[r2SCAN+rVV10] hydroxylated MgO(111), with 13.1 bridging OH per nm², band of the symmetric C-H stretch of CH3 bonded to Si (3 modes per cell) at the reacting site after the step O-H* + SiMe3(NMe2) → O-SiMe3* + HNMe2, 0.9 nm² cell (remark: not checked against measurements; the product may have lower forms): out-of-plane IR intensity per cell = 3.2 km/mol
[r²SCAN] Σ83 (992)[1-10] symmetric tilt grain boundary in bcc Mo: smallest distance between two Mo atoms = 2.39 Å
[optB86b-vdW on r2SCAN geometries] TiN (titanium(III) nitride) [Fm-3m], vacancy-mediated cobalt diffusion, substituting for Ti, as a complex with a vacant Ti site (remark: not checked against measurements; activation energies built on it missed their lab check): migration barrier in all three dimensions = 3.07 eV, highest transition-state energy among the impurity hops, referenced to the ground-state impurity–vacancy complex = 1.35 eV
[ωB97M-V//ωB97X-D3(BJ)] gas-phase release of a singly charged oxygen cation from IrO2(OH)⁺ to form IrO(OH) (remark: not checked against measurements; the double hybrid and the other functionals disagree): D(0 K) = 7.72 eV
[r2SCAN+rVV10] amorphous SiO2 with a free OH density of 1.4 nm⁻², etch step (*O)3Si(OH) + HF(g) → (*O)2SiF(OH) + *OH (HF breaking the Si-O back bond), Si center with Si-O distances of 1.62, 1.64, 1.64 and 1.66 Å before reaction, 1.64 Å bond cleaved, 1.45 nm² simulation cell (remark: one patch of a glass that a learned potential made; one site of one small amorphous model; the surface is metastable, as it has a lower form; charges from the smooth valence density): combined Bader charge of the atoms originally in the gas phase, with the products still adsorbed = -0.18 e
[ωB97X-D3(BJ)] gaseous BCl2(OSiH3), name: dichloro(siloxy)borane: net atomic charge of boron in the Hirshfeld scheme = 0.23 e, lowest Cl Hirshfeld atomic charge = -0.08 e, highest net charge on an individual chlorine atom from Hirshfeld population analysis = -0.07 e, Hirshfeld charge on the siloxo ligand = -0.09 e
[r²SCAN] tin at the coincidence-lattice interface between the (001) faces of Mo and TiN, solute at its lowest-energy site, one per 0.79 nm², with TiN strained -0.7% and -0.7% to fit a 8:9 surface-cell match at 45° rotation (remark: an idealized interface, with no sites tried inside the TiN): closest Sn-Mo separation at the solute atom = 2.75 Å, closest Sn-Ti separation at the solute atom = 2.79 Å, closest Sn-N separation at the solute atom = 3.36 Å, Bader partial charge of the Sn impurity atom = -0.51 e, Voronoi volume VV of solute Sn = 17.4 Å^3
[PBE0-D3(BJ)//ωB97X-D3(BJ)] gas-phase ion-pair formation e⁻ + BMe3(OH2) → BMe2(OH2)⁺ + CH3⁻ + e⁻ (remark: not checked against measurements): thermochemical threshold at 0 K = 8.84 eV
[r2SCAN+rVV10] isolated slab with 12 metal-atom layers built from bulk P21/c ZrO2 in the (010) orientation, bare surfaces (remark: not checked against measurements): surface formation energy (mean of both faces) = 1.62 J/m^2, energy with respect to the bulk monoclinic (P21/c) phase = 226.4 meV per cation, absolute vacuum-level difference between the two surfaces = 0.00 eV
[binary-encounter-Bethe (BEB) theory on Hartree-Fock orbitals with an ωB97M-V threshold] gaseous HfF4, name: hafnium tetrafluoride (remark: not checked against measurements; its ionization threshold is unsure; Hartree-Fock's electronic state may differ from DFT's): total electron ionization (EI) cross-section maximum = 7.08 Å², electron impact energy at maximum σ_ion = 122 eV
[ωB97M-V/C-PCM//B3LYP-D4] the aqueous cleavage of the Ta-N bond of TaO(OH)2-NHTaO(OH)2 (a cluster model of the oxidised surface of a nitride of Ta) by H2O2 (keeping its O-O bond), 3 further explicit waters, etchant at 1 mol/L, a path on which the metal first binds the new group (remark: this method missed its lab check; rough, as its top isn't a saddle; the metal has fewer neighbors than in many solids, so may react far more easily than its film; the metal may hold too few waters; ωB97M-V's barriers on metals are below measured ones; forms with a further bridge, which can be much lower, were left out): Gibbs energy of activation at 25 °C taken as the largest increase from the reactants or any preceding minimum = 32.5 kJ mol⁻¹, per-bond log10 TST rate (rate in s⁻¹) for 1 M etchant at T = 25 °C = 7.1
[HSE] theta-aluminum(III) oxide, germanium interstitial defect, in the lowest-energy configuration along its migration path (remark: not checked against measurements): relaxation volume in charge state 0 = 21.5 Å^3